Compound; Symmetry; System; Theory; Remark; Result
ordered In0.75Al0.25Sb; C2/m, #12; (100) facet, 21.0-Å-thick slab; DFT-PBEsol; -; "mean nearest-neighbour distance 2.887 Å; z_max − z_min of the slab's atomic positions 18.50 Å; minimum distance between any two atoms 2.776 Å"
WVS4; Cm, #8; two-dimensional crystal, layer number N = 1; r²SCAN+D3(BJ); -; "mean nearest-neighbour distance 2.362 Å; thickness excluding van der Waals radii 3.023 Å; a-axis length 3.174 Å; lattice constant b 5.512 Å"
HfMoSn2Se8; C2/m; sheet, 1 layer; r²SCAN+rVV10; not the ground state; "mean nearest-neighbour distance 2.630 Å; thickness excluding van der Waals radii 3.210 Å; a-axis length 7.359 Å; lattice constant b 13.33 Å"
Zr6CO2; P-31m; (10-10) surface, 19.5 Å film; DFT-r2SCAN; -; "mean nearest-neighbour distance 2.256 Å; z_max − z_min of the slab's atomic positions 17.79 Å; minimum distance between any two atoms 2.138 Å"
MgPb4Se5; C2/m; (100) surface, 12.2 Å film; DFT-HSE06; -; "mean nearest-neighbour distance 2.764 Å; z_max − z_min of the slab's atomic positions 10.57 Å; minimum distance between any two atoms 2.565 Å"
Sc3Pt2Al; Immm, #71; (100) facet, 5.3-Å-thick slab; DFT-r2SCAN; -; "mean nearest-neighbour distance 2.699 Å; z_max − z_min of the slab's atomic positions 4.040 Å; minimum distance between any two atoms 2.528 Å"
SrPtZn; -; (10-10)-oriented film, film thickness ~12 Å, plane indexed on the ordered lattice, Ba replacing the outermost Sr atoms; DFT-PBEsol; -; "mean nearest-neighbour distance 2.784 Å; thickness excluding van der Waals radii 11.85 Å; distance from a substituted site to the nearest host atom in the film 3.029 Å"
Hf3RhPd2Al3; -; (10-10)-oriented film, film thickness ~12 Å, plane indexed on the ordered lattice, Ag replacing the outermost Pd atoms; DFT-PBEsol; -; "mean nearest-neighbour distance 2.619 Å; thickness excluding van der Waals radii 10.64 Å; distance from a substituted site to the nearest host atom in the film 2.645 Å"
MgAl2B6; P6/mmm; (10-10) surface, 18.2 Å film; DFT-r2SCAN; -; "mean nearest-neighbour distance 1.937 Å; z_max − z_min of the slab's atomic positions 16.83 Å; minimum distance between any two atoms 1.664 Å"
RbSbO2; C2/c, #15; (001) facet, 7.0-Å-thick slab; DFT-HSE06; -; "mean nearest-neighbour distance 2.161 Å; z_max − z_min of the slab's atomic positions 5.230 Å; minimum distance between any two atoms 1.872 Å"
RbNaHgF6; P312, #149; (11-20) facet, 8.8-Å-thick slab; DFT-r2SCAN; -; "mean nearest-neighbour distance 2.107 Å; z_max − z_min of the slab's atomic positions 7.990 Å"
ordered Ga0.5Al1.5NP; Cm, #8; (010) facet, 6.9-Å-thick slab; DFT-r2SCAN; -; "mean nearest-neighbour distance 1.966 Å; z_max − z_min of the slab's atomic positions 6.335 Å; minimum distance between any two atoms 1.800 Å"